Calculated properties

formula  symmetry  case  method  remark  result
monoclinic-phase ZrO2 (-111), bare prior to replacing O with 2 Cl (0.8 per square nanometre)  -  recoil ejection of Cl from the surface, Cl sitting 0.16 Å below the top atom, 2-fold coordinated to substrate Zr, kicked straight out along the normal, lateral cell area 1.33 nm², 0 K  r2SCAN  -  mean d_Cl-Zr to the surface prior to the kick 2.64 Å; pre-recoil Bader charge QB of the Cl that receives the kick -0.71 e; average Bader charge on the bonded Zr neighbours prior to recoil 2.62 e
rutile SnO2  P42/mnm  Al on Sn's site next to Al on Sn's site, in its lowest form at each charge  HSE06  the pair may not be bound; not checked against measurements  (−/2−) defect level above the top of the valence band 1.54 eV; pressure derivative of the (-1/-2) level position above the valence-band maximum 1 meV/GPa; d[EC − ε(-1/-2)]/dP 54 meV/GPa